First-principles data

With HSE06 hybrid DFT, we obtain for ZrMnIr [C2/m] a density of states within about 0.4 eV of the Fermi level of 0.629 states/eV per atom, a spin polarisation near the Fermi level of 0.08 % and a largest spin moment on one atom of 3.677 μB.
Calculations on a substitutional Se impurity at the S site in a sheet of NbS2 (niobium disulfide) (1 in 24) with DFT-LDA (remark: doubtful: it includes the strain energy of another functional's geometry) yield a substitution energy of 0.94 eV.
Calculations on a neutral C-on-Ga antisite in Ti2GaC [R-3m] (64-atom cell) with r2SCAN meta-GGA yield a mean outward shift of the defect site's first shell of neighbours of 0.028 Å and a largest shift of a host atom of 0.340 Å.
Calculations on Bi substituting for Zr in monoclinic ZrO2 [P21/c] (1 in 16) with DFT-LDA (remark: doubtful: it includes the strain energy of another functional's geometry) yield a substitution energy of 8.97 eV.